Simulation summary

crystal & space group & system & theory & remark & result \\
\hline
an adlayer of OH on Mo(111) & - & 1.2 nm² cell & rev-vdW-DF2 & - & electron work function at a surface coverage of 0.8 nm⁻² 4.12 eV; average net Bader charge on each adsorbate at 0.8 nm^-2 -0.63 e; electron work function at a surface coverage of 3.3 nm⁻² 3.95 eV; average net Bader charge on each adsorbate at 3.3 nm^-2 -0.60 e; electron work function at a surface coverage of 5.8 nm⁻² 3.45 eV; average net Bader charge on each adsorbate at 5.8 nm^-2 -0.62 e \\
B2 PdCu & Pm-3m & - & r²SCAN + Boltzmann transport & this method missed its lab check & electron mean free path λ at 295 K, from the ρλ product and the phonon-limited resistivity 26.0 nm; current-weighted electron MFP at 295 K 34.0 nm \\
Ni$_2$Si (dinickel silicide) & Pnma & off-center F on Ni's site, 4c nickel site, first neighbor a silicon atom 2.32 Å away & r2SCAN & not checked against measurements & formation energy above that of the most favorable F site, at the Ni-rich extreme where the formation energy of a native defect falls to zero 1.01 eV; formation energy above that of the most favorable F site, at the Si-rich extreme where the formation energy of a native defect falls to zero 0.17 eV; formation energy relative to the most stable F site, at the midpoint of the chemical potential range 0.17 eV \\
P replacing Ni at the Σ5 (210) symmetric tilt boundary about [001] in fluorite-structured NiSi$_2$ & - & replacing the least crowded nickel atom, one solute atom for every 1.30 nm² & r2SCAN & not checked against measurements; the solute has traded sites with a host atom; the solute relaxes over 1 Å off that site & segregation energy relative to a substitutional site in bulk NiSi$_2$ (negative = favorable segregation) -1.96 eV \\
scission of SiF$_3$* into SiF$_2$* and F* on Si-terminated MnP-type RhSi(011) (cell axes ordered b < a < c) & - & - & harmonic transition-state theory on optB88-vdW//rev-vdW-DF2 & the same calculation in rev-vdW-DF2 missed its lab check on barriers & log10(k$_f$/s⁻¹) at 200 °C 10.7; log10(k$_f$/s⁻¹) at 300 °C 11.0; log10(k$_f$/s⁻¹) at 400 °C 11.2; log10 k$_b$ (s⁻¹ per site, unit coverages) at 300 °C 8.0 \\
O-site N dopant in amorphous InGaZnO (In/Ga/Zn = 2/2/1) & - & first shell of the O site before the defect is introduced: Ga at 1.86 Å, In at 2.09 and 2.23 Å & HSE06 & a learned potential made the glass; not checked against measurements, and a related check on crystals missed; a single hole may be bound too weakly; one site in one model & (-/0) defect level below the bottom of the conduction band 0.76 eV; acceptor ionization energy (-/0) 1.97 eV \\
solid WF6 & - & molecular crystal, space group Pnma, 4 formula units per primitive cell & r²SCAN-D4//rev-vdW-DF2 & the same calculation in rev-vdW-DF2 missed its lab check on differences between like compounds; the volume may be wrong, to judge by measurements & ΔE$_{sub}$ (static, no vibrations) 43.9 kJ mol⁻¹; enthalpy of sublimation at 298 K 38.9 kJ mol⁻¹; D4 vdW part of the vibrationless sublimation energy 21.4 kJ mol⁻¹ \\
polar orthorhombic (Pca21) Hf0.5Zr0.5O2 with Ce on 6.25% of the cation sites & - & (001) film at -2% biaxial strain, one quasi-random Hf15Zr15Ce2O64 cell & r²SCAN+rVV10 & - & calculated density 8.388 g/cm3; effective polar optical phonon frequency 318 cm^-1 \\
Si(100)-(2×1) with the dangling bond of each dimer atom saturated by F & - & band of the Si-F stretch of F bonded to Si (8 modes per cell), slab model with a cell area of 1.2 nm² & r²SCAN+rVV10 & not checked against measurements; this method's intensities are noisy on Si and Ge, and weak ones by twofold or more & I$_{IR}$ per cell (E ⊥ surface) 280 km/mol \\
wurtzite aluminium nitride & - & complex formed by a C substitutional on N and a H interstitial defect, charge -1, spin 1/2, about Cs symmetry, nucleus: Al with 4 N at 1.90 to 1.93 Å and 1 H at 2.10 Å, 2.1 Å from the atom with the most spin, mean of 2 alike & DD-PBE0 on HSE06 geometries & this charge is never the stable one & aluminum-27 nuclear quadrupole coupling eQV_zz/h 2.61 MHz; Voronoi spin population of the atom 0.017 electrons \\
amorphous Si3N4 with 4.3 NH2 and 4.3 NH per nm² & - & surface N atom (bonded to 3 Si; 3.7 Å below the adsorbate-free surface's top heavy atom) beside intact adsorbed ZrCp(NMe2)3, coverage 0.86 per nm² & HSE06 ΔSCF on r²SCAN+rVV10 geometries & its lab check passed, but had no case like this; one small patch, and a learned potential made the glass; the surface is metastable, as it has a lower form; partly dissociated, with a bond stretched by over 18%; a bond of the surface opens & N 1s BE (vs. E$_{vac}$ of the adsorbate-free surface, one-point calibration to experiment) 401.30 eV; N 1s core-level shift with respect to the substrate line 0.23 eV \\
bare Ru(0001) & - & reaction Ru(tmm)(CO)3 → Ru(tmm)(CO)2* + CO* (Ru(tmm)(CO)3 = tricarbonyl(trimethylenemethane)ruthenium) at a full inhibitor layer of N,N-dimethylaniline (bound by PhNMe2 → C8H10N* + ½ H2; 1.9 per nm²), less one molecule per cell,, 1.57 nm² cell, gas at 10 Pa & transition-state theory on optB88-vdW//r²SCAN+rVV10 & not checked against measurements; with estimated vibrations & log10(k_−1/s⁻¹) for the reverse step at 250 °C 11.0; base-10 logarithm of the reactive sticking coefficient, 250 °C 0.0 \\